DFT results

crystal	symmetry	theory	calculated band gap [eV]
NaNO3	R3m	HSE06@PBE	4.7